Simulation summary

| Formula | Symmetry | System | Method | Calculated bandgap energy [eV] |
|---|---|---|---|---|
| orthorhombic PbZrO3 | Amm2 | (001) in-plane biaxial strain of +1.6% | DFT (PBEsol) | 2.57 |